Calculated properties

DFT-HSE06 predicts that BaCd2Sb in P4mm (remark: without LO-TO splitting) has a highest Γ-point phonon frequency of 124 cm⁻¹. rVV10 gives SnSeS in P2/m an average volume per atom of 25.9 Å3/atom. DFT-r2SCAN gives Ir2PdGa3 in P4/mmm (+3% shear deformation between [100] and [001]) an average nearest-neighbor distance ⟨dNN⟩ of 2.608 Å, a smallest first-neighbour distance of gallium of 2.595 Å and a distance from Ga to its farthest first-shell neighbor of 3.247 Å. HISS predicts that LaCuTe in P4/nmm has a DOS near EF (about ±0.2 eV) of 0.139 states/eV per atom. MACE-MPA-0 (machine-learned potential) predicts that ZrMn2O6 in P-31m (P = 5 GPa) (remark: not the ground state) has a lowest zone-center optical phonon frequency (negative if imaginary) of 159.0 cm⁻¹. DFT (LDA) gives Hf3TiC2Si2 in P3m1 (remark: doubtful: it includes the strain energy of another functional's geometry) an E_form of -0.84 eV/atom. DFT-HSE06 gives Ag2ZnSiS4 in I-4 a directionally averaged hole effective mass (harmonic mean) of 0.916 mₑ. DFT-PBEsol gives BaTiN2 in P4/nmm an average volume per atom of 15.6 Å3/atom. rSCAN predicts that ScAlN2 in P4/nmm (remark: doubtful: it includes the strain energy of another functional's geometry) has an E_form of -1.76 eV/atom. revTPSS gives Hf2V3Co in R-3m a DOS near EF (about ±0.2 eV) of 0.786 states/eV per atom. r²SCAN-L gives InGaBSb3 in Cm a theoretical Eg of 0.00 eV. DFT-r2SCAN gives CoAuBi3 in P21/m an average volume per atom of 24.8 Å3/atom.